## La2FePdO6 in C2/m, monoclinic
r²SCAN+U results
shortest Fe–O bond length: 1.97 angstrom
shortest Pd–O bond length: 2.02 angstrom
shortest La–O bond length: 2.36 angstrom

## Y2ZnAl2 in C2/m, monoclinic
r²SCAN results
shortest Zn–Al bond length: 2.56 angstrom
shortest Y–Al bond length: 3.06 angstrom

## NaSbS2 in C2/m, monoclinic
r²SCAN results
shortest Sb–S bond length: 2.42 angstrom
shortest Na–S bond length: 2.81 angstrom

## MgZn in Pnma, orthorhombic
r²SCAN results
nearest-neighbour spacing d(Zn–Zn): 2.70 angstrom
shortest Mg–Zn bond length: 2.74 angstrom

## NbCr2 in P63/mmc, hexagonal
r²SCAN results
nearest-neighbour spacing d(Cr–Cr): 2.39 angstrom
shortest Nb–Cr bond length: 2.85 angstrom

## C11H16N2O4S in P21
r²SCAN+rVV10 results
shortest H–N bond length: 1.02 angstrom
shortest C–H bond length: 1.09 angstrom
shortest C–O bond length: 1.22 angstrom
shortest C–N bond length: 1.32 angstrom
shortest C–S bond length: 1.80 angstrom

## NaCaBeCl5 in C2/c, monoclinic
r²SCAN+rVV10 results
shortest Be–Cl bond length: 2.03 angstrom
shortest Ca–Cl bond length: 2.63 angstrom
shortest Na–Cl bond length: 2.68 angstrom

## Na2Rh2ZrO6 in C2/m
r²SCAN results
shortest Rh–O bond length: 2.06 angstrom
shortest Zr–O bond length: 2.10 angstrom
shortest Na–O bond length: 2.33 angstrom

## Rb3LiTl2F9 in P-3m1, trigonal
r²SCAN results
shortest Li–F bond length: 2.08 angstrom
shortest Tl–F bond length: 2.21 angstrom
shortest Rb–F bond length: 3.03 angstrom

## SrAg2Al10 in Fmmm, orthorhombic
r²SCAN results
nearest-neighbour spacing d(Al–Al): 2.67 angstrom
nearest-neighbour spacing d(Ag–Ag): 2.70 angstrom
shortest Ag–Al bond length: 2.71 angstrom
shortest Sr–Al bond length: 3.34 angstrom

## Y2RhIrSi4 in Amm2, orthorhombic
r²SCAN results
shortest Ir–Si bond length: 2.32 angstrom
shortest Rh–Si bond length: 2.32 angstrom
shortest Y–Si bond length: 3.13 angstrom

## K2GeSeS2 in P-1, triclinic
r²SCAN+rVV10 results
shortest Ge–S bond length: 2.16 angstrom
shortest Ge–Se bond length: 2.29 angstrom
shortest K–S bond length: 3.20 angstrom

## KTaCl2F4 in P42/mcm
r²SCAN results
shortest Ta–F bond length: 1.90 angstrom
shortest Ta–Cl bond length: 2.37 angstrom
shortest K–F bond length: 3.00 angstrom

## C18H12BeN2O2S2 in Aea2, orthorhombic
r²SCAN+rVV10 results
shortest H–C bond length: 1.08 angstrom
shortest C–O bond length: 1.31 angstrom
shortest N–C bond length: 1.33 angstrom
nearest-neighbour spacing d(C–C): 1.36 angstrom
shortest Be–O bond length: 1.58 angstrom
shortest C–S bond length: 1.72 angstrom

## Na4HgSb2 in R-3m, rhombohedral
r²SCAN+rVV10 results
shortest Hg–Sb bond length: 2.65 angstrom
shortest Na–Sb bond length: 3.17 angstrom

## Sr6MgAu2 in Immm, orthorhombic
r²SCAN results
shortest Sr–Au bond length: 3.16 angstrom
shortest Mg–Au bond length: 3.29 angstrom
shortest Sr–Mg bond length: 3.61 angstrom